First-principles data

Within HSE06, an interstitial nickel atom in amorphous indium-oxygen (40 at.% In and 60 at.% O) (remark: this method failed its lab check; a learned potential made the glass; only 2 of 6 sites gave a value) is found to have a SD of the (+2/+1) level above EV over sites of 0.26 eV.
Within r2SCAN+rVV10, amorphous Al79La16Ti5 oxide (remark: a learned potential made the glass; this method failed its lab check; its conductivities tend to be low) is found to have a thermal conductivity (Allen-Feldman, 100 K) of 0.457 W/(m K), a thermal conductivity (Allen-Feldman, 150 K) of 0.707 W/(m K), a thermal conductivity (Allen-Feldman, 200 K) of 0.901 W/(m K), a thermal conductivity (Allen-Feldman, 250 K) of 1.05 W/(m K), a thermal conductivity (Allen-Feldman, 400 K) of 1.29 W/(m K) and a thermal conductivity (Allen-Feldman, 500 K) of 1.37 W/(m K).
Within r2SCAN+rVV10, a-B–N (69 at.% B and 31 at.% N, density 2.935 g/cm³) (remark: a learned potential made the glass) is found to have an average B Born effective charge Z* of 1.05 e and an average N Born effective charge Z* of -2.35 e.
a-B-Si-O-N (cation ratio B:Si = 67:33, N/(N+O) = 0.26) was studied in r2SCAN+rVV10 (remark: a learned potential made the glass), where its Cahill-Pohl lower limit to the thermal conductivity at room temperature equals 1.2 W/(m K), its Cahill-Pohl minimum thermal conductivity at high temperature equals 1.4 W/(m K), its P-wave velocity VP equals 6.15 km s⁻¹ and its transverse acoustic velocity equals 3.55 km s⁻¹.